Calculated properties

SrAcMnFeO₆ in P6₃/mmc, No. 194 by r²SCAN+U → formation energy -2.71 eV per atom
mercury platinum fluoride (HgPtF₆) in R-3m, No. 166 by DFT-r2SCAN → formation energy -1.53 eV per atom
magnesium cobalt manganese oxide (Mg₂CoMnO₄) in P2, No. 3 by r²SCAN+U → formation energy -2.31 eV per atom
vanadium osmium carbide (V₂OsC) in P6₃/mmc, No. 194 by DFT-r2SCAN → formation energy -0.47 eV per atom
NaBaW2O6 in P4/mmm by DFT-r2SCAN → formation energy -2.44 eV per atom
Ba(OH)₂·3H₂O in Pm, No. 6 by DFT-r2SCAN → formation energy -1.35 eV per atom [observed: Ba(OH)2(H2O)3 (Pnma): formation enthalpy = -442 kcal/mol (298 K)]
Cs2Mg3SnSb4 in P42/mcm by DFT-PBE → formation energy -0.45 eV per atom
cesium potassium cobalt fluoride (Cs₂KCoF₆) in P-1, No. 2 by r²SCAN+U → formation energy -2.74 eV per atom